Calculations on Ba at the Hf position paired with Ba at the Hf position (BaHf–BaHf) in monoclinic hafnium oxide (P2_1/c, #14) (charge -1, spin 1/2, about C1 symmetry, nucleus: Hf with 7 O at 2.01 to 2.28 Å, 2.01 Å from the atom with the most spin) with DD-PBE0 on HSE06 geometries (remark: this charge is never the stable one; the isotropic part lacks core polarization) yield an A_iso(¹⁷⁷Hf) of -25.3 MHz and a ¹⁷⁷Hf anisotropic hyperfine parameter b (A∥ = a + 2b) of -0.68 MHz.
Calculations on Hf at the Al position paired with C at the O position (HfAl–CO) in α-alumina (R-3c, #167) (charge 0, spin 1/2, about C1 symmetry, nucleus: Hf with 5 O at 1.99 to 2.15 Å and 1 C at 2.05 Å, part of the defect, 2.05 Å from the atom with the most spin) with r2SCAN on HSE06 geometries (remark: the isotropic part lacks core polarization) yield an A_iso(¹⁷⁷Hf) of 213 MHz and a ¹⁷⁷Hf anisotropic hyperfine parameter b (A∥ = a + 2b) of 20.4 MHz.
Calculations on Ga on Hf's site next to Y on Zr's site in HfZrO4 (Pc) (polar orthorhombic phase, Hf and Zr in alternate (001) planes, charge -1, spin 1/2, about C1 symmetry, nucleus: Hf with 7 O at 2.03 to 2.29 Å, 2.29 Å from the atom with the most spin) with HSE06 (remark: this charge is never the stable one; the isotropic part lacks core polarization) yield an A_iso(¹⁷⁷Hf) of -15.2 MHz and a ¹⁷⁷Hf anisotropic hyperfine parameter b (A∥ = a + 2b) of -0.55 MHz.
With r2SCAN on HSE06 geometries, we obtain for P at the Si position paired with Al at the Si position (PSi–AlSi) in hafnium silicate (I4_1/amd, #141) (charge -1, spin 1/2, about C1 symmetry, nucleus: Hf with 8 O at 2.10 to 2.27 Å, 3.49 Å from the atom with the most spin) (remark: this charge is never the stable one; the isotropic part lacks core polarization) an A_iso(¹⁷⁷Hf) of -8.54 MHz and a ¹⁷⁷Hf anisotropic hyperfine parameter b (A∥ = a + 2b) of 0.34 MHz.
Calculations on Hf at the Y position paired with F at the O position (HfY–FO) in cubic yttrium oxide (Ia-3, #206) (charge -1, spin 1/2, on the Y site with 6 O at a mean 2.28 Å, about C1 symmetry, nucleus: Hf with 5 O at 2.05 to 2.43 Å, part of the defect, 3.96 Å from the atom with the most spin) with DD-PBE0 on HSE06 geometries (remark: hardly checked against measurements for such a metal; the isotropic part lacks core polarization) yield an A_iso(¹⁷⁷Hf) of 0.60 MHz and a ¹⁷⁷Hf anisotropic hyperfine parameter b (A∥ = a + 2b) of 0.18 MHz.
With PBEsol on HSE06 geometries, we obtain for Hf at the Al position paired with Ga at the Al position (HfAl–GaAl) in aluminum nitride (charge 0, spin 1/2, about C1 symmetry, nucleus: Hf with 5 N at 2.02 to 2.94 Å, part of the defect and with the most spin) (remark: hardly checked against measurements for such a metal; the orbital term is left out, and may be large; the isotropic part lacks core polarization) an A_iso(¹⁷⁷Hf) of 124 MHz and a ¹⁷⁷Hf anisotropic hyperfine parameter b (A∥ = a + 2b) of 20.9 MHz.